1. orthorhombic Be2AsN3 in Imm2, no. 44, carriers: holes: PBEsol, with the gap widened to HSE06's high-frequency dielectric constant with the band gap corrected to the HSE06 value 4.6, static dielectric constant with the band gap corrected to the HSE06 value 8.9
2. Ca2Cu3Zn8Al6 in P-1, (010) surface: DFT (r2SCAN) work function φ 3.91 eV
3. triclinic Tl4Si2Te5Se in P-1, no. 2: r2SCAN+rVV10 mass density 6.92 g/cm^3, energy above the lowest-energy combination of other phases 8 meV per atom, E_coh 3.16 eV per atom
4. monoclinic Ca2Ni3O8 in C2/m, no. 12: r2SCAN+U+rVV10 shear modulus G 60 GPa, modulus of elasticity in tension 160 GPa
5. orthorhombic silicon(IV) oxide in P212121, no. 19: DFT (r2SCAN) calculated band gap 6.34 eV [experiment: SiO2 (quartz, P3121): band gap = 9.0 eV (approximate)]
6. AgCuWTe4 in I222, temperature: 600, bands: hse06, carriers: holes, doping: 19: strained cells' levels (r2SCAN, without spin-orbit coupling) hole deformation potential Ξ_h 1.9 eV
7. monoclinic V2BeB5 in Cm, no. 8: DFT (r2SCAN) shear modulus G 223 GPa, modulus of elasticity in tension 511 GPa
8. YScAl2O6 in P-3m1: DFT (r2SCAN) volume 11.0 Å³ per atom